Simulation summary

Zn2Pt3Sm (P6/mmm), V(Pt)^{0} defect / r²SCAN with the RPA's correction / energy of a vacancy of Pt with the RPA's correction: 2.17 eV
sodium tellurate(VI) (Na2TeO4) (Pbcn) / r²SCAN+rVV10 / density: 4.43 g/cm³ / energy above competing phases: -17 meV/atom / cohesive energy: 3.92 eV/atom [lab value: density = 4.28 g/cm³ (orthorhombic, measured density)]